First-principles data

compound, symmetry, method, result
YPd3As2, C2/m, DFT-r2SCAN, average Bader volume of Y 15.7 Å^3; average Bader volume of Pd 17.8 Å^3; average Bader volume of As 18.7 Å^3
Co3P4O16, P21/c, r²SCAN+U, average Bader volume of Co 8.0 Å^3; average Bader volume of P 2.8 Å^3; average Bader volume of O 15.4 Å^3
K2Mo2O3(O2)4·4H2O, P-1, DFT-r2SCAN, average Bader volume of K 19.0 Å^3; average Bader volume of Mo 9.0 Å^3; average Bader volume of O 15.9 Å^3; average Bader volume of H 2.0 Å^3
AuCa3Si2, P21/c, DFT-r2SCAN, average Bader volume of Ca 15.6 Å^3; average Bader volume of Au 38.8 Å^3; average Bader volume of Si 32.8 Å^3
TiLiSi2O6 pyroxene, -, r²SCAN+U, average Bader volume of Li 3.5 Å^3; average Bader volume of Ti 8.1 Å^3; average Bader volume of Si 2.7 Å^3; average Bader volume of O 15.0 Å^3
CuY2RbTe4, Cmcm, r²SCAN+rVV10, average Bader volume of Rb 26.9 Å^3; average Bader volume of Y 16.6 Å^3; average Bader volume of Cu 16.2 Å^3; average Bader volume of Te 44.3 Å^3
calcium selenate, P21/c, DFT-r2SCAN, average Bader volume of Ca 12.2 Å^3; average Bader volume of Se 8.0 Å^3; average Bader volume of O 16.3 Å^3
ZrPu2Cs3Se6, C2/m, r²SCAN+rVV10, average Bader volume of Cs 36.7 Å^3; average Bader volume of Pu 22.4 Å^3; average Bader volume of Zr 14.6 Å^3; average Bader volume of Se 35.6 Å^3
SnPbS2, Pmc21, r²SCAN+rVV10, average Bader volume of Pb 24.0 Å^3; average Bader volume of Sn 23.1 Å^3; average Bader volume of S 26.9 Å^3
In4AsSe3, I4/mmm, r²SCAN+rVV10, average Bader volume of In 20.1 Å^3; average Bader volume of As 27.4 Å^3; average Bader volume of Se 28.2 Å^3
Np2CaCs3O9, P3m1, r²SCAN+U, average Bader volume of Cs 28.7 Å^3; average Bader volume of Ca 12.8 Å^3; average Bader volume of Np 13.8 Å^3; average Bader volume of O 14.5 Å^3
MoZrP, P-62m, DFT-r2SCAN, average Bader volume of Zr 13.1 Å^3; average Bader volume of Mo 16.9 Å^3; average Bader volume of P 17.8 Å^3
Mn3O4F2, Cm, r²SCAN+U, average Bader volume of Mn 7.5 Å^3; average Bader volume of O 12.1 Å^3; average Bader volume of F 11.5 Å^3
Ca6PN2I3, C2/m, r²SCAN+rVV10, average Bader volume of Ca 14.0 Å^3; average Bader volume of P 37.0 Å^3; average Bader volume of N 23.4 Å^3; average Bader volume of I 42.3 Å^3
YKP2S6, P-1, DFT-r2SCAN, average Bader volume of K 20.7 Å^3; average Bader volume of Y 15.1 Å^3; average Bader volume of P 10.8 Å^3; average Bader volume of S 30.5 Å^3
PtRhRu4, C2/m, DFT-r2SCAN, average Bader volume of Ru 13.4 Å^3; average Bader volume of Rh 13.8 Å^3; average Bader volume of Pt 15.8 Å^3